- CrSr3O6 (space group Cmc21): r2SCAN density 3.95 g/cm³, energy above competing phases 82 meV/atom, cohesive energy 5.23 eV/atom
- Y2FeCrO6 (space group P21/c): r2SCAN+U density 5.70 g/cm³, energy above competing phases 6 meV/atom
- TiTa4W3 (space group Pmmm): r2SCAN density 16.23 g/cm³, energy above competing phases 22 meV/atom, cohesive energy 7.59 eV/atom, states at Fermi level 0.84 per eV per atom
- titanite (calcium titanosilicate) (space group C2/c): r2SCAN+rVV10 density 3.57 g/cm³, energy above competing phases -35 meV/atom, cohesive energy 6.65 eV/atom [observed: density 3.53 g/cm³ (titanite, calculated from X-ray cell)]
- NiSi3P4 (space group I-42m): r2SCAN+rVV10 density 3.22 g/cm³, energy above competing phases -18 meV/atom, cohesive energy 4.50 eV/atom
- MgZn3S4 (space group P-43m): r2SCAN density 3.56 g/cm³, energy above competing phases 19 meV/atom, cohesive energy 3.38 eV/atom
- TaZnO3 (space group P-1): r2SCAN+rVV10 density 7.20 g/cm³, energy above competing phases 143 meV/atom, cohesive energy 6.13 eV/atom
- Sr3Ga2O6 (space group R-3m): r2SCAN density 4.64 g/cm³, energy above competing phases 53 meV/atom, cohesive energy 5.17 eV/atom
- PrYCo4 (space group F-43m): r2SCAN density 8.06 g/cm³, energy above competing phases 121 meV/atom, states at Fermi level 1.03 per eV per atom
- GaSm3O6 (space group Cmc21): r2SCAN density 7.19 g/cm³, energy above competing phases -17 meV/atom
- KAg2SbS4 (space group I-42m): r2SCAN+rVV10 density 4.26 g/cm³, energy above competing phases 8 meV/atom, cohesive energy 3.27 eV/atom
- defect chalcopyrite In2HgTe4: r2SCAN density 6.15 g/cm³, energy above competing phases -16 meV/atom, cohesive energy 2.46 eV/atom [observed: density 6.3 g/cm³ (defect chalcopyrite (uncertain))]
- LiPt (space group P-6m2): r2SCAN density 12.34 g/cm³, energy above competing phases -72 meV/atom, cohesive energy 4.27 eV/atom, states at Fermi level 0.28 per eV per atom
- MoNbB2 (space group Amm2): r2SCAN density 8.07 g/cm³, energy above competing phases -6 meV/atom, cohesive energy 6.80 eV/atom, states at Fermi level 0.39 per eV per atom
- CuHf2Ge4 (space group Cmcm): r2SCAN+rVV10 density 10.15 g/cm³, energy above competing phases -7 meV/atom, cohesive energy 5.33 eV/atom, states at Fermi level 0.25 per eV per atom
- GaFe8 (space group R-3): r2SCAN density 8.00 g/cm³, energy above competing phases -3 meV/atom, cohesive energy 4.52 eV/atom, states at Fermi level 0.50 per eV per atom
- ZnBa2TeO6 (space group Fm-3m): r2SCAN density 6.92 g/cm³, energy above competing phases -42 meV/atom, cohesive energy 4.69 eV/atom
- Ir2Ru (space group P-3m1): r2SCAN density 19.23 g/cm³, energy above competing phases 23 meV/atom, cohesive energy 6.87 eV/atom, states at Fermi level 0.89 per eV per atom
- AlGeSe (space group R-3m): r2SCAN+rVV10 density 4.08 g/cm³, energy above competing phases 12 meV/atom, cohesive energy 4.08 eV/atom
- ScHf2Sn (space group P4/mmm): r2SCAN density 9.94 g/cm³, energy above competing phases 158 meV/atom, cohesive energy 5.28 eV/atom, states at Fermi level 1.21 per eV per atom
- neodymium scandium oxide (NdScO3) (space group P63cm): r2SCAN density 5.44 g/cm³, energy above competing phases 71 meV/atom [observed: NdScO3 (perovskite, Pnma): density 6.122 g/cm³ (from unit-cell volume)]
- CdLi2GeTe4 (space group I-42m): r2SCAN+rVV10 density 4.82 g/cm³, energy above competing phases 15 meV/atom, cohesive energy 2.91 eV/atom
- BeCoZr (space group Cmcm): r2SCAN density 6.51 g/cm³, energy above competing phases 54 meV/atom, cohesive energy 4.98 eV/atom, states at Fermi level 0.53 per eV per atom
- A15 V3Ge: r2SCAN density 7.05 g/cm³, energy above competing phases -71 meV/atom, cohesive energy 4.86 eV/atom, states at Fermi level 1.31 per eV per atom